Simulation summary

| compound | space group | case | theory | remark | result |
|---|---|---|---|---|---|
| monoclinic HfO$_{2}$ | P2$_{1}$/c, #14 | N-Ta pair (N$_{i}$–Ta$_{Hf}$) | PBE0 | Ta_Hf–N_i(-2) can rearrange into a lower defect; Ta_Hf–N_i can rearrange into a lower defect; N_i(-3) can rearrange into a lower defect; the host may rearrange around N_i(-3); N_i can rearrange into a lower defect | binding energy (positive if they attract) (Ta_Hf(+1) + N_i(-3) → Ta_Hf–N_i(-2)) 1.10 eV |
| monoclinic Sm(IO$_{3}$)$_{3}$ | P2$_{1}$/c, #14 | F on the O site (F$_{O}$), 4e Wyckoff site, (x, y, z) = (0.36, 0.66, 0.05) | DD-RSH-CAM | 4f levels left out | transition level above valence band (+1/0) 3.39 eV; transition level below conduction band (+1/0) 3.07 eV; transition level above valence band (0/-1) 3.94 eV; transition level below conduction band (0/-1) 2.52 eV |
| β-Ga$_{2}$O$_{3}$ | C2/m, #12 | S-N pair (S$_{O}$–N$_{O}$) | HSE06 | N_O–S_O(+5) may not be converged; the host may rearrange around N_O–S_O(+5) | metastable transition level above valence band (+5/+4) 1.27 eV; metastable transition level below conduction band (+5/+4) 2.91 eV |
| Ga4SiO8 | C2/m | Ga on Si's site | r2SCAN with HSE06 band edges | further charges may be stable | emission width at 300 K (electron capture at charge 0) 0.76 eV |
| monoclinic Cu$_{3}$Ga$_{3}$Te$_{4}$Se$_{2}$ | C2, #5 | Cu vacancy (V$_{Cu}$), Wyckoff site 4c, atomic coordinates 0.04, 0, 0.29 | DD-RSH-CAM | - | transition level above valence band (0/-1) 0.03 eV; transition level below conduction band (0/-1) 1.64 eV |
| Mg$_{x}$Zn$_{1-x}$Se (x = 0.756) | F$\bar{4}$3m, #216 | random alloy | r2SCAN+rVV10 | - | formation energy -1.29 eV per atom |
| tetragonal Ag$_{2}$ZnSiTe$_{4}$ | I$\bar{4}$, #82 | antisite Ag on the Zn sublattice (Ag$_{Zn}$), growth conditions most conducive to defect formation | r2SCAN+rVV10 with HSE06 band edges | - | formation energy with Fermi level in mid gap -0.05 eV |
| orthorhombic Sr$_{8}$Cu$_{3}$In$_{4}$N$_{5}$ | Immm, #71 | neutral N vacancy (V$_{N}$), Wyckoff position 8l (0, 0.15, 0.19), in the N-rich limit | r2SCAN | - | unrelaxed formation energy 2.73 eV; change of net moment 0.0 μB |
| post-titanite CaGe$_{2}$O$_{5}$ | - | neutral Ge vacancy (V$_{Ge}$), 4h site at (0.11, 0.65, 0.5), Ge-rich conditions | r2SCAN | - | formation energy 9.61 eV |
| AlAs | F-43m | Ti migration by the interstitial mechanism, zinc-blende, charge +1, unpaired electrons: 3 | HSE06 | - | migration barrier (in all three dimensions) 1.98 eV |
| monoclinic Sr$_{3}$Ga$_{2}$P$_{4}$ | C2/c, #15 | Sr vacancy (V$_{Sr}$), Wyckoff position 8f (0.12, 0.37, 0.54) | HSE06 | further charges may be stable | transition level above valence band (+2/-2) 0.17 eV; transition level below conduction band (+2/-2) 1.60 eV |
| SrP2O6 | P21/c | (010) surface, ending in O over PO, O, O and P, from the bulk band edges | r2SCAN | - | electron affinity 4.02 eV |